LC-ωPBE-D3(BJ)/SMD//B3LYP-D4 gives the aqueous cleavage of the Si-O bond of Si(OH)2-O in the ring Si(OH)2O(SiH2O)4 (a cluster model of SiO2) by H3PO4 with H3O⁺ (3 further explicit waters, etchant at 1 mol/L, its parts already together, associative path) (remark: this method missed its lab check) a Gibbs energy of activation at 25 °C taken as the largest increase from the reactants or any preceding minimum of 62.6 kJ mol⁻¹ and a log10 of the Eyring rate constant per bond (s⁻¹) at 25 °C and 1 M preassociated etchant of 1.8.